Simulation summary

With r2SCAN+rVV10, we obtain for substitutional Pb on the Cu site in Cu₂CrGaO₄ [C2/m] (1 in every 8 substituted) (remark: doubtful: it includes the strain energy of another functional's geometry) a ΔE_sub of 1.31 eV. Calculations on the (110) facet of TaNbWRu [F-43m] (thickness t = 4.5 Å) with PET-MAD-S 1.6 (machine-learned potential) yield a surface formation energy of 2.79 J/m2. With LDA, we obtain for the (100) facet of SrMnSi [P4/nmm] (thickness t = 5.9 Å) (remark: doubtful: it includes the strain energy of another functional's geometry) a surface formation energy of 1.22 J/m2. With HSE06, we obtain for a neutral Ge vacancy in Nb₅Ge [Cmmm] (Ge-rich case, periodic cell with 24 atoms) (remark: doubtful: it includes the strain energy of another functional's geometry) a defect formation enthalpy ΔHf of 3.93 eV. Calculations on Ta5W2CN6 [P3m1] with vdW-DF3-opt2 yield a DOS within ~0.4 eV of EF of 0.305 states/eV per atom. With r2SCAN, we obtain for substitutional Ag on the Fe site (next to 8 Fe) in Fe₉PtNi₂ [P4/mmm] (1 in every 18 substituted) (remark: doubtful: it includes the strain energy of another functional's geometry) a ΔE_sub of 2.28 eV. Calculations on the (110) surface of SrMg2Au [Cmcm] (8.2 Å film) with PBEsol yield a surface formation energy of 0.85 J/m2. Calculations on the (001) facet of Ni₃P [Cmcm] (thickness t = 6.6 Å) with r2SCAN yield a mean nearest-neighbor separation of 2.194 Å, a slab thickness between the outermost nuclei of 5.381 Å and a min. internuclear distance of 2.150 Å.